First-principles data

PBEsol predicts that InAlPAs [Pmm2] has a lattice constant a of 4.066 Å, a lattice constant b of 4.091 Å, a lattice constant c of 5.769 Å, a density of 4.286 g/cm³ and a mean distance to the nearest neighbour of 2.451 Å.
r2SCAN predicts that SnGe [Imm2] (under biaxial strain of +2% in the (010) plane) (remark: doubtful) has a density of states within about 0.2 eV of the Fermi level of 0.092 states/eV per atom.
r2SCAN+rVV10 predicts that B2 CoAl has a bulk modulus of 203 GPa. Experimentally, it has a bulk modulus of 162 GPa (CsCl type).
PBE gives Ta3NbV2N6 [P321] (under biaxial strain of -1.6% in the (0001) plane) a volume of 10.5 Å³/atom.